Calculated properties

Within r2SCAN, Ge1 Ni1 Pd1 [No. 129] is found to have an average Bader volume of Ni of 11.0 Å^3, an average Bader volume of Pd of 16.5 Å^3 and an average Bader volume of Ge of 13.0 Å^3.

Hg2 Mg1 Rb2 Se4 [No. 12] was studied in r²SCAN+rVV10, where its average Bader volume of Rb equals 27.8 Å^3, its average Bader volume of Mg equals 7.1 Å^3, its average Bader volume of Hg equals 24.3 Å^3 and its average Bader volume of Se equals 36.4 Å^3.

Au11 Pt1 Sr1 [No. 12] was studied in r2SCAN, where its average Bader volume of Sr equals 18.0 Å^3, its average Bader volume of Pt equals 18.1 Å^3 and its average Bader volume of Au equals 19.4 Å^3.

Ag6 Hf1 Y1 [No. 25] was studied in r2SCAN, where its average Bader volume of Y equals 14.9 Å^3, its average Bader volume of Hf equals 15.0 Å^3 and its average Bader volume of Ag equals 20.3 Å^3.

Within r²SCAN+rVV10, 6H-cadmium diiodide [No. 164] is found to have an average Bader volume of Cd of 18.6 Å^3 and an average Bader volume of I of 44.4 Å^3.

Ca2 Mg1 O3 [No. 164] was studied in r2SCAN, where its average Bader volume of Ca equals 11.1 Å^3, its average Bader volume of Mg equals 5.1 Å^3 and its average Bader volume of O equals 15.4 Å^3.

thallous arsenate (Tl₃AsO₄) [No. 173] was studied in r2SCAN, where its average Bader volume of Tl equals 33.3 Å^3, its average Bader volume of As equals 7.7 Å^3 and its average Bader volume of O equals 15.4 Å^3.

Cs3 La2 Te6 Y1 [No. 12] was studied in r²SCAN+rVV10, where its average Bader volume of Cs equals 40.8 Å^3, its average Bader volume of La equals 23.9 Å^3, its average Bader volume of Y equals 17.0 Å^3 and its average Bader volume of Te equals 51.7 Å^3.

Ag1 F5 Pd1 Rb1 [No. 74] was studied in r2SCAN, where its average Bader volume of Rb equals 26.1 Å^3, its average Bader volume of Ag equals 15.8 Å^3, its average Bader volume of Pd equals 16.6 Å^3 and its average Bader volume of F equals 14.7 Å^3.

Br7 In3 Np1 [No. 8] was studied in r²SCAN+U, where its average Bader volume of In equals 32.5 Å^3, its average Bader volume of Np equals 20.1 Å^3 and its average Bader volume of Br equals 38.6 Å^3.

Br6 Gd1 K1 Na2 [No. 146] was studied in r²SCAN+rVV10, where its average Bader volume of K equals 21.9 Å^3, its average Bader volume of Na equals 9.9 Å^3, its average Bader volume of Gd equals 17.0 Å^3 and its average Bader volume of Br equals 43.2 Å^3.

CaMg2Pt [Cmcm] was studied in r2SCAN, where its average Bader volume of Ca equals 15.6 Å^3, its average Bader volume of Mg equals 12.8 Å^3 and its average Bader volume of Pt equals 49.4 Å^3.